Task: estimate the rev-vdW-DF2 result for As2Ga2S3Te3 in R3m ((0001) plane strained biaxially by +0.5%).
Answer: E(ε) − E(0) 0.375 meV atom⁻¹ and mean in-plane normal stress in the tension-positive convention 0.511 GPa

Q: What does GFN1-xTB (tight binding) give for TaTi3C3 in Cmcm (+1.6% equibiaxial strain in (010), other strain components zero)?
A: The E(ε) − E(0) is 9.232 meV atom⁻¹ and the mean in-plane normal stress in the tension-positive convention is 8.385 GPa.

Q: What does SevenNet-l3i5 (machine-learned potential) give for alpha-MoNiO4 (+2.4% equibiaxial strain in (100), other strain components zero)?
A: The E(ε) − E(0) is 11.93 meV atom⁻¹ and the mean in-plane normal stress in the tension-positive convention is 5.881 GPa.

Q: What does PET-OMat-S (machine-learned potential) give for Ru7V6 in R-3m (uniaxially strained by +1.5% along [0001], zero transverse strain)?
A: The E(ε) − E(0) is 3.238 meV atom⁻¹ and the σ_uniaxial (tensile > 0) is 5.055 GPa.

Task: estimate the MACE-MPA-0 (machine-learned potential) result for Hf3Sr4O10 in I4/mmm ((110) plane strained biaxially by +0.5%).
Answer: E(ε) − E(0) 0.615 meV atom⁻¹ and mean in-plane normal stress in the tension-positive convention 1.330 GPa

Q: What does r2SCAN give for WAlInO6 in P-31c ((11-20) plane strained biaxially by -2.4%)?
A: The E(ε) − E(0) is 13.80 meV atom⁻¹ and the mean in-plane normal stress in the tension-positive convention is -8.235 GPa.

Q: What does PBEsol give for TlSe-type InGaTe2 in I4/mcm (+2% uniaxial strain along [100])?
A: The E(ε) − E(0) is 1.202 meV atom⁻¹ and the σ_uniaxial (tensile > 0) is 0.703 GPa.

Q: What does MACE-MPA-0 (machine-learned potential) give for InCo6Fe5 in Immm (+1.6% equibiaxial strain in (001), other strain components zero)?
A: The E(ε) − E(0) is 8.560 meV atom⁻¹ and the mean in-plane normal stress in the tension-positive convention is 6.702 GPa.

Q: What does PET-OMAD-S (machine-learned potential) give for GaIn5As2Sb4 in Pm (+1% axial strain in the [010] direction) (remark: doubtful: this method may have relaxed the cell to another structure than the given one)?
A: The E(ε) − E(0) is 1.442 meV atom⁻¹ and the σ_uniaxial (tensile > 0) is 0.345 GPa.

Task: estimate the PBEsol result for SnTiBa2O6 in Fm-3m ((001) plane strained biaxially by -0.75%).
Answer: E(ε) − E(0) 1.754 meV atom⁻¹ and mean in-plane normal stress in the tension-positive convention -2.572 GPa

Q: What does PET-OMat-S (machine-learned potential) give for orthorhombic tridymite (SiO2) in C2221 (under +3.6% shear between [001] and [100])?
A: The E(ε) − E(0) is 1.453 meV atom⁻¹ and the τ is 0.792 GPa.

Task: estimate the SevenNet-l3i5 (machine-learned potential) result for K2PbCd2Te4 in C2/m (-1% uniaxial strain along [100]).
Answer: E(ε) − E(0) 0.301 meV atom⁻¹ and σ_uniaxial (tensile > 0) -0.263 GPa

Task: estimate the PET-OMat-S (machine-learned potential) result for MgCaGe in P-62m (+1.6% axial strain in the [0001] direction).
Answer: E(ε) − E(0) 1.422 meV atom⁻¹ and σ_uniaxial (tensile > 0) 1.200 GPa

Task: estimate the PET-MAD-S 1.6 (machine-learned potential) result for Al5As4Sb in I-4 (+2.25% uniaxial strain along [001]).
Answer: E(ε) − E(0) 2.688 meV atom⁻¹ and σ_uniaxial (tensile > 0) 1.593 GPa

Q: What does PBEsol give for stannite SnHgCu2Se4 in I-42m ((001) plane strained biaxially by +1%)?
A: The E(ε) − E(0) is 0.826 meV atom⁻¹ and the mean in-plane normal stress in the tension-positive convention is 0.576 GPa.

Q: What does MACE-MPA-0 (machine-learned potential) give for NaB6C in Amm2 (+3% equibiaxial strain in (001), other strain components zero)?
A: The E(ε) − E(0) is 19.97 meV atom⁻¹ and the mean in-plane normal stress in the tension-positive convention is 12.55 GPa.

Q: What does LDA give for 3R-AlCuO2 (+2% axial strain in the [0001] direction)?
A: The E(ε) − E(0) is 6.688 meV atom⁻¹ and the σ_uniaxial (tensile > 0) is 11.20 GPa.

Q: What does PET-MAD-S 1.6+D3(BJ) (machine-learned potential) give for GaIn3Se4 in R3m ((0001) plane strained biaxially by -1%)?
A: The E(ε) − E(0) is 1.776 meV atom⁻¹ and the mean in-plane normal stress in the tension-positive convention is -1.002 GPa.

Task: estimate the r²SCAN+D3(BJ) result for GeI3 in R-3 (+3% equibiaxial strain in (10-10), other strain components zero).
Answer: E(ε) − E(0) 3.304 meV atom⁻¹ and mean in-plane normal stress in the tension-positive convention 0.422 GPa

Q: What does SevenNet-0 (machine-learned potential) give for Al5InP2As4 in P3m1 ((0001) plane strained biaxially by -0.5%)?
A: The E(ε) − E(0) is 0.515 meV atom⁻¹ and the mean in-plane normal stress in the tension-positive convention is -0.703 GPa.

Q: What does PET-OMat-S (machine-learned potential) give for H4MnAs3NS6 in R3 ((0001) plane strained biaxially by +0.75%)?
A: The E(ε) − E(0) is 0.396 meV atom⁻¹ and the mean in-plane normal stress in the tension-positive convention is 0.432 GPa.

Task: estimate the MEAM (force field) result for Ni12Fe3Mn in P4/mmm (uniaxially strained by +1% along [110], zero transverse strain).
Answer: E(ε) − E(0) 1.054 meV atom⁻¹ and σ_uniaxial (tensile > 0) 2.957 GPa

Task: estimate the r2SCAN result for TaW3Cu2 in Cmmm (+3% uniaxial strain along [010], other dimensions held) (remark: doubtful).
Answer: E(ε) − E(0) 14.77 meV atom⁻¹

Task: estimate the EAM (force field) result for AlNi4Zr5 in P4/m (-0.8% axial strain in the [110] direction).
Answer: E(ε) − E(0) 0.157 meV atom⁻¹ and σ_uniaxial (tensile > 0) -0.349 GPa